{"compound": "cinnabar-type mercury selenide", "method": "r²SCAN+D3(BJ)", "lattice constant a [Å]": 4.316, "lattice constant c [Å]": 9.808}